Computed values

AuScSnTe3 (space group P21/m), holes by r2SCAN + SOC (remark: The undoped crystal's own electrons and holes change the coefficient by 10 μV/K or more up to 10¹⁹ per cm³ at 600 K and up to 10²⁰ at 900 K, and the second set's often at heavier doping and lower temperature too. Those values hang on the gap, and on giving electrons and holes the same relaxation time. r2SCAN usually makes a gap too narrow. HSE06 gives these bands a gap of 0.54 eV) -> (PF/τ)_max (300 K) 13 ×10¹⁰ W/(m K² s), (PF/τ)_max (600 K) 25 ×10¹⁰ W/(m K² s), (PF/τ)_max (900 K) 32 ×10¹⁰ W/(m K² s)
L12 HfAl3 by PBEsol + SOC -> relative increase in electrical resistivity with temperature at 300 K 0.38 % per K, specific electrical resistance at 77 K 1.0 micro-ohm cm, 8 nm wire resistivity at 300 K along the best of three axes 19 micro-ohm cm, electronic mean free path λ at T = 300 K weighted by contribution to the current 11 nm, Drude lifetime τ_D at T = 300 K 12 fs, electronic contribution to the thermal conductivity at 300 K (Wiedemann–Franz law) 89 W/(m·K)
SmCuSb2 (space group P4/nmm) by r2SCAN -> superconducting energy gap in the absence of 4f moments 0.026 meV, London magnetic penetration depth with 4f moments neglected 46 nm, superconducting coherence length without 4f magnetic moments 5000 nm, renormalized Sommerfeld coefficient γ_0(1 + λ_ep) 4.1 mJ/(K² mol of formula units), total density of states at E_F (spin up + spin down) 0.31 per eV per atom, plasma energy ħω_p 5.1 eV
SmMgGa (space group P-62m), electron transport by r2SCAN + SOC (remark: The undoped crystal's own electrons and holes change the coefficient by 10 μV/K or more up to 10²¹ per cm³ at 300 K, up to 10²¹ at 600 K and up to 10²¹ at 900 K, and the second set's often at heavier doping and lower temperature too. Those values hang on the overlap, and on giving electrons and holes the same relaxation time. r2SCAN can close a real gap. In the DFT code and without spin-orbit coupling, HSE06 gives these bands no gap) -> S (600 K, doping 1e+18 cm⁻³) -37 uV/K, S (600 K, doping 1e+19 cm⁻³) -38 uV/K, S (600 K, doping 1e+20 cm⁻³) -44 uV/K, S (600 K, doping 1e+21 cm⁻³) -61 uV/K
hexagonal perovskite Ba3MgRu2O9 by r2SCAN (remark: without LO-TO splitting) -> ω_max(Γ) 766 cm⁻¹
YPd2Si2 (space group I4/mmm) by r2SCAN -> S11 + S12 at 0 K 6.45 1/TPa, 0 K compliance matrix element S13 -3.42 1/TPa, 0 K compliance matrix element S33 8.10 1/TPa
Ba2WO5 (space group Pnma), tungsten 4f7/2 core state by HSE06 -> binding energy with respect to the top of the valence band 32.45 eV
pyrochlore Cd2Sb2O7, T/K = 600 by r2SCAN -> median mean free path of heat carriers 22 nm, median v_g of heat-carrying phonons 2.9 km/s, median τ of heat-carrying phonons 7.9 ps
Y2BiSb (space group R-3m) by r2SCAN -> plasma energy ħω_p 2.1 eV, rms electron speed at E_F 0.69 ×10⁶ m/s, electron–phonon coupling-weighted log-average phonon energy ħω_log 14 meV, Allen–Dynes root-mean-square phonon frequency ω_2 16 meV, electron-phonon coupling constant λ times mean square phonon energy 26 meV², phonon energy at 50% of the integrated e-ph coupling strength λ 18 meV
Ba3SrSn2O6 (space group P-3m1) by r2SCAN -> average electronic dielectric constant 4.41
Ag3CuI4 (space group I-42m) by r2SCAN+rVV10 -> average self-force constant of Ag 41 N/m, average self-force constant of Cu 48 N/m, average self-force constant of I 75 N/m
PrRu3B2 (space group P6/mmm) by r2SCAN -> plasma energy ħω_p 4.5 eV, rms electron speed at E_F 0.42 ×10⁶ m/s, electron–phonon coupling-weighted log-average phonon energy ħω_log 15 meV, Allen–Dynes root-mean-square phonon frequency ω_2 25 meV, electron-phonon coupling constant λ times mean square phonon energy 390 meV², phonon energy at 50% of the integrated e-ph coupling strength λ 16 meV